Simulation summary

[r²SCAN+rVV10] NaRhO2 (0001) on CaSO4 (001): work of separation (WoS) = 0.250 J m⁻², shortest nearest-neighbour distance across the interface = 2.30 angstrom, interfacial dipole energy = 0.511 eV
[r²SCAN+rVV10] Nb (100) on BaSe3 (001) (remark: this method failed a lab check: work of separation): work of separation (WoS) = 4.22 J m⁻²
[r²SCAN+rVV10] Ir (001) bonded to VN (001): interfacial cleavage energy = 3.23 J m⁻², effective work of adhesion min(W_sep, 2γ_metal) = 3.23 J m⁻², Young–Dupré contact angle = 95.3 degrees, interfacial spacing d = 1.88 angstrom
[r²SCAN+rVV10] NiAl (110) on ScPd3 (110): work of separation (WoS) = 3.61 J m⁻², shortest nearest-neighbour distance across the interface = 2.57 angstrom, Φ(NiAl) − Φ(ScPd3) = 0.318 eV
[r²SCAN+rVV10 with HSE06 band edges] TaB2 (10-11)/KBr (110) (remark: this method failed a lab check: a barrier's change between two metals on one substrate): n-type Schottky barrier = 2.16 eV, p-type Schottky barrier = 3.35 eV
[DFT (r2SCAN)] Sc2CoCuSn2 [Pmc21]: G = 45 GPa, Young's modulus = 117 GPa
[r²SCAN+rVV10] KCl (100) on ε-GaSe (0001): work of separation (WoS) = 0.195 J m⁻², shortest nearest-neighbour distance across the interface = 3.67 angstrom, interfacial dipole energy = -0.175 eV
[r²SCAN+rVV10 with HSE06 band edges] R-3 Y6WO12(01-12) on P21/m ZrSe3(001): hole barrier from Y6WO12 into ZrSe3 = -0.256 eV, electron barrier from ZrSe3 into Y6WO12 = 3.21 eV
[r²SCAN+rVV10 with HSE06 band edges] Ag (111)/Ca2PI (0001) (remark: this method failed a lab check: a barrier's change between two metals on one substrate): n-type Schottky barrier = 0.705 eV, p-type Schottky barrier = 1.62 eV
[r²SCAN+rVV10] Pb2OClF (010) on PbS (100): work of separation (WoS) = 0.324 J m⁻², shortest nearest-neighbour distance across the interface = 2.91 angstrom, interfacial dipole energy = 0.0379 eV
[r²SCAN+rVV10] Ag (110) on PrScO3 (100), fit 2: shortest nearest-neighbour distance across the interface = 2.23 angstrom, interfacial dipole energy = 0.503 eV
[r²SCAN+rVV10] HfIr3 (100) on hexagonal Co (10-10): work of separation (WoS) = 4.84 J m⁻², shortest nearest-neighbour distance across the interface = 2.32 angstrom, Φ(HfIr3) − Φ(Co) = 0.329 eV
[DFT (r2SCAN)] C49 hafnium digermanide: formation energy = -0.5 eV atom⁻¹
[r²SCAN+rVV10 with HSE06 band edges] Fm-3m Ag(110) on Cmcm Al2TiO5(010) (remark: this method failed a lab check: a barrier's change between two metals on one substrate): n-type Schottky barrier = 0.485 eV, p-type Schottky barrier = 4.24 eV
[r²SCAN+rVV10] Al (110) on Cu3TaSe4 (110), fit 2: shortest nearest-neighbour distance across the interface = 2.47 angstrom
[a dielectric-dependent hybrid + SOC] LaGaO3/La0.5Y0.5Al0.75Lu0.25O3 on La0.5Y0.5Al0.75Lu0.25O3(001) (remark: this method failed a lab check: barrier for electrons): electron barrier from LaGaO3 into La0.5Y0.5Al0.75Lu0.25O3 = 1.09 eV
[r²SCAN+rVV10] Hf5Te4 (100) on K (110), fit 2: work of separation (WoS) = 0.565 J m⁻², shortest nearest-neighbour distance across the interface = 3.30 angstrom, Φ(Hf5Te4) − Φ(K) = 0.982 eV
[r²SCAN+rVV10 with HSE06 band edges] BeP2 (110)/Y2Si2O7 (110) stack: hole barrier from BeP2 into Y2Si2O7 = 2.58 eV, electron barrier from Y2Si2O7 into BeP2 = -2.49 eV
[r²SCAN+rVV10] P63/mmc Mo2GaC(10-12) on R-3m BaNiF6(11-20): shortest nearest-neighbour distance across the interface = 1.94 angstrom, interfacial dipole energy = -3.12 eV
[HSE06 + SOC] Cd0.875Mg0.125S0.625Te0.375/Hg0.4375Zn0.5625S0.25Te0.75 interface, strained to GaSb (110): electron barrier from Cd0.875Mg0.125S0.625Te0.375 into Hg0.4375Zn0.5625S0.25Te0.75 = -0.191 eV, hole barrier from Cd0.875Mg0.125S0.625Te0.375 into Hg0.4375Zn0.5625S0.25Te0.75 = -0.498 eV, calculated Eg(Cd0.875Mg0.125S0.625Te0.375) = 1.38 eV, calculated Eg(Hg0.4375Zn0.5625S0.25Te0.75) = 0.696 eV
[r²SCAN+rVV10] Li (110) on ZrNi3 (0001): work of separation (WoS) = 2.18 J m⁻², shortest nearest-neighbour distance across the interface = 2.46 angstrom, Φ(Li) − Φ(ZrNi3) = -1.45 eV
[r²SCAN+rVV10] AlB2-type YSi2 (11-20) on AgInS2 (101) (remark: this method failed a lab check: work of separation): work of separation (WoS) = 0.915 J m⁻²
[HSE06 + SOC] In0.3125Ga0.6875As/AlAs interface, strained to GaAs (001): electron barrier from In0.3125Ga0.6875As into AlAs = 0.400 eV, hole barrier from In0.3125Ga0.6875As into AlAs = 0.693 eV, calculated Eg(In0.3125Ga0.6875As) = 0.878 eV, calculated Eg(AlAs) = 1.97 eV
[r²SCAN+rVV10] Pd (110) on CdTe (110): shortest nearest-neighbour distance across the interface = 2.60 angstrom, interfacial dipole energy = 0.635 eV
[HSE06 + SOC] Ge0.90625Sn0.09375/Ge interface, strained to Si0.21875Ge0.78125 (110): electron barrier from Ge0.90625Sn0.09375 into Ge = 0.174 eV, hole barrier from Ge0.90625Sn0.09375 into Ge = 0.214 eV, calculated Eg(Ge0.90625Sn0.09375) = 0.265 eV, calculated Eg(Ge) = 0.654 eV
[r²SCAN+rVV10] Fm-3m Pt(110) on Pnma LaRhO3(001), fit 3: shortest nearest-neighbour distance across the interface = 1.96 angstrom, interfacial dipole energy = 0.800 eV
[r²SCAN+rVV10 with HSE06 band edges] IrGe4 (10-11)/MgSe2 (100) (remark: this method failed a lab check: a barrier's change between two metals on one substrate): n-type Schottky barrier = 1.74 eV, p-type Schottky barrier = 0.925 eV
[r²SCAN+rVV10] P-3m1 Nd2O2Se(01-11) on Pmn21 Cu2MgSiS4(010): work of separation (WoS) = 0.474 J m⁻², shortest nearest-neighbour distance across the interface = 2.55 angstrom, interfacial dipole energy = -0.690 eV
[DD-r²SCANH with spin-orbit coupling] tristrontium diarsenate (Sr3(AsO4)2) [R-3m]: Eg^dir − Eg (DD-r2SCANH) = 0.05 eV
[r²SCAN+rVV10] Ni (111) bonded to La2SiO5 (100) (remark: this method failed a lab check: a work of adhesion's change between two substrates): interfacial cleavage energy = 1.19 J m⁻², effective work of adhesion min(W_sep, 2γ_metal) = 1.19 J m⁻², Young–Dupré contact angle = 121 degrees
[r²SCAN+rVV10] RuSb2 (010) on ZrSe2 (0001): work of separation (WoS) = 0.202 J m⁻², shortest nearest-neighbour distance across the interface = 2.71 angstrom, interfacial dipole energy = -0.398 eV
[r²SCAN+rVV10] Fm-3m BaSe(100) on P42/mnm SnO2(110): work of separation (WoS) = 0.791 J m⁻², shortest nearest-neighbour distance across the interface = 2.90 angstrom, interfacial dipole energy = -1.46 eV